Calculated properties

When Ni3Ag2CuSn2 in Pmm2 is calculated with DFT-r2SCAN, the mean atomic volume is 14.8 Å³ per atom.